Computed values

| Crystal | Space group | Case | Functional | Remark | Substitution energy [eV] |
|---|---|---|---|---|---|
| IrPd3Al4 | R3 | In substituting for Al (next to 6 Al, 2 Ir and 5 Pd), 1 in 16 | DFT (LDA) | doubtful: it includes the strain energy of another functional's geometry | 1.4 |
| HfMn | Fd-3m | Zr substituting for Hf, 1 in 12 | MACE-MPA-0 (machine-learned potential) | - | 0.2 |
| L12 VCo3 | - | niobium replacing cobalt (Nb_Co), substitution level 1/24 | N12 | - | 1.1 |
| ThPo2Br2 | C2/m | Se substituting for Br, 1 in 12 | N12 | doubtful: it includes the strain energy of another functional's geometry | 0.9 |
| TiCr2 | Fd-3m, No. 227 | vanadium replacing titanium, substitution level 1/8 | r²SCAN+SOC | - | 0.3 |
| In2Ge2O7 | Fd-3m | Y substituting for In, 1 in 8 | mBEEF | doubtful: it includes the strain energy of another functional's geometry | -5.8 |
| D019 Mn3Sn | - | germanium replacing tin (GeSn), substitution level 1/6 | DFT-r2SCAN | - | 0.0 |
| Ba3HfTi2O9 | P-3m1, No. 164 | nickel replacing titanium (NiTi), substitution level 1/4 | DFT-HSE06 | - | 8.8 |
| La5As4S | Fmmm, No. 69 | bismuth replacing arsenic (BiAs) (site 1 of 2), substitution level 1/12 | DFT-r2SCAN | - | 1.6 |
| Hf3Ta4NbC8 | Cm, No. 8 | oxygen replacing carbon (OC) (site 2 of 8), substitution level 1/24 | DFT-PBEsol | - | -3.4 |
| AlB5N6 | C2, No. 5 | indium replacing boron (InB) (site 2 of 3), substitution level 1/20 | DFT-PBEsol | doubtful: the cell isn't fully relaxed | 5.9 |
| VNiGa | P-6m2, No. 187 | silicon replacing gallium (Si_Ga), substitution level 1/12 | DFT-PBEsol | - | -0.8 |